Simulation summary

Q: What does LAK with a full core hole on r2SCAN geometries give for an O atom (of a hydroxyl; neighbours Zn at 2.07 Å (which has 4 O), In at 2.13 Å (6 O), In at 2.19 Å (5 O); H at 0.998 Å; 1.0 Å from the defect) at interstitial H (charge +1; as a hydroxyl; nearest metals Zn at 2.4 Å, Zn at 2.4 Å, In at 2.5 Å, In at 2.6 Å and Ga at 2.7 Å) in In-Ga-Zn oxide (amorphous, 2:1:2 metal atomic ratio) (smeared by 1 eV, energy axis anchored to the peak position measured for ZnO) (remark: such values missed their lab check; a learned potential made the glass)?
A: The photon energy at which the O K-edge absorption cross section first reaches 0.25 Mb is 533.96 eV, the O K-edge XAS centroid (528–548 eV) is 539.64 eV, the 1st peak energy in O K-XANES (of 2 peaks) is 535.3 eV and the E_peak (O K-edge XAS, 2nd of 2 peaks) is 539.1 eV.